DFT results

formula & system & theory & remark & result \\
\hline
C substituting for one Ti atom at a depth of 4.7 Å in Si-terminated C54 TiSi$_{2}$(111) & c > b > a cell setting, C does not stay on the site when relaxed & rev-vdW-DF2 & the clean surface is partly reconstructed; metastable, as a structure with a displaced host atom lies lower & height of C above the clean surface's top atoms -3.28 Å; displacement of C from the lattice site 1.79 Å; distance from C to the nearest Si 1.90 Å; distance from C to the nearest Ti 2.05 Å; Bader charge of C -2.20 e; largest displacement of a host atom 0.41 Å \\
atomic C on the Ru/Si-terminated CsCl-type RuSi(110) surface & 1.4 C atoms/nm², most stable site & rev-vdW-DF2 & - & height of C above the clean surface's top atoms 0.01 Å; distance from C to the nearest Si 1.82 Å; distance from C to the nearest Ru 2.18 Å; Bader charge of C -1.83 e \\
one C atom filling a monovacancy 2.2 Å beneath the Rh(111) surface & optimized geometry has C off its nominal site & rev-vdW-DF2 & - & height of C above the clean surface's top atoms -0.99 Å; displacement of C from the lattice site 1.93 Å; distance from C to the nearest Rh 1.95 Å; Bader charge of C -0.41 e; largest displacement of a host atom 0.14 Å \\
C in place of one Mo atom 4.1 Å below the Si-terminated Mo3Si(110) surface & C relaxes off the site & rev-vdW-DF2 & - & height of C above the clean surface's top atoms -3.92 Å; displacement of C from the lattice site 1.02 Å; distance from C to the nearest Si 2.03 Å; distance from C to the nearest Mo 2.20 Å; Bader charge of C -1.41 e; largest displacement of a host atom 0.60 Å \\